Computed values

At the r2SCAN+U level, Co₃Cr₄(PO₄)₆ (space group P-1, No. 2) shows a vibrational free energy (50 K) of 93 meV/atom, a vibrational free energy (100 K) of 92 meV/atom, a vibrational free energy (200 K) of 86 meV/atom, a vibrational free energy (298 K) of 74 meV/atom, a vibrational free energy (600 K) of 7 meV/atom and a vibrational free energy (1000 K) of -134 meV/atom.